First-principles data

| crystal | space group | method | result | expt. |
|---|---|---|---|---|
| AgGeF6 | C2/m | r2SCAN+rVV10 shifted to the HSE06 gap | refractive index at 589 nm (at 28° from c) 1.52; refractive index at 589 nm (along b) 1.59; refractive index at 589 nm (at 60° from a) 1.73 | - |
| beryllium telluride | R-3m | r2SCAN shifted to the HSE06 gap + spin-orbit coupling | refractive index at 589 nm (across c) 2.64; refractive index at 589 nm (along c) 2.56 | BeTe (F-43m): refractive index 2.65 (at 589 nm) |
| Ga(SO4)(OH) | C2/c | r2SCAN shifted to the HSE06 gap | refractive index at 589 nm (nearly perpendicular to the bc plane) 1.66; refractive index at 589 nm (at 7° from c) 1.67; refractive index at 589 nm (along b) 1.68 | - |
| C4H13GaN2 | P-1 | r2SCAN+rVV10 shifted to the HSE06 gap | refractive index at 589 nm (at 18° from b) 1.60; refractive index at 589 nm (at 38° from c) 1.60; refractive index at 589 nm (at 35° from a) 1.64 | - |
| CsGaPu2Cl8 | P2/m | r2SCAN+rVV10 shifted to the HSE06 gap | refractive index at 589 nm (at 34° from c) 1.83; refractive index at 589 nm (along b) 1.84; refractive index at 589 nm (at 35° from a) 1.85 | - |
| Rb3Pa2UN6 | C2/m | r2SCAN shifted to the HSE06 gap | refractive index at 589 nm (perpendicular to the ab plane) 2.15; refractive index at 589 nm (along a) 2.49; refractive index at 589 nm (along b) 2.49 | - |
| wolframite-type NiMoO4 | P2/c | r2SCAN+U shifted to the HSE06 gap | refractive index at 589 nm (along b) 2.47; refractive index at 589 nm (at 27° from c) 2.66; refractive index at 589 nm (at 28° from a) 2.69 | - |
| Ba3Sb2O6 | C2/m | r2SCAN shifted to the HSE06 gap | refractive index at 589 nm (at 23° from c) 2.22; refractive index at 589 nm (along b) 2.31; refractive index at 589 nm (at 38° from a) 2.51 | - |
| KCu4(PO4)3 | P-1 | r2SCAN shifted to the HSE06 gap | refractive index at 589 nm (at 56° from c) 1.73; refractive index at 589 nm (at 36° from a) 1.82; refractive index at 589 nm (at 31° from b) 1.88 | - |
| monoclinic double perovskite barium neodymium niobate | C2/m | r2SCAN shifted to the HSE06 gap | refractive index at 589 nm (along b) 2.10; refractive index at 589 nm (at 24° from a) 2.11; refractive index at 589 nm (at 11° from c) 2.12 | - |
| Tl2Y2Te3S | P3m1 | r2SCAN shifted to the HSE06 gap + spin-orbit coupling | refractive index at 589 nm (across c) 3.34; refractive index at 589 nm (along c) 3.50 | - |
| MgMn4Si8O22 | P1 | r2SCAN+U shifted to the HSE06 gap | refractive index at 589 nm (at 12° from c) 1.21; refractive index at 589 nm (at 36° from b) 1.66; refractive index at 589 nm (at 59° from b) 2.06 | - |
| RbHg2BSe4 | I222 | r2SCAN+rVV10 shifted to the HSE06 gap | refractive index at 589 nm (along a) 3.34; refractive index at 589 nm (along b) 2.87; refractive index at 589 nm (along c) 2.53 | - |
| BaPdF4 | I4/mcm | r2SCAN shifted to the HSE06 gap | refractive index at 589 nm (across c) 1.60; refractive index at 589 nm (along c) 1.64 | - |
| Fe2InBr8 | Cm | r2SCAN+U+rVV10 shifted to the HSE06 gap | refractive index at 589 nm (at 21° from c) 1.99; refractive index at 589 nm (along b) 1.99; refractive index at 589 nm (at 23° from a) 2.28 | - |
| Ag2PtBr8 | C2/m | r2SCAN+rVV10 shifted to the HSE06 gap | refractive index at 589 nm (along b) 2.35; refractive index at 589 nm (at 32° from a) 2.57; refractive index at 589 nm (at 55° from c) 4.87 | - |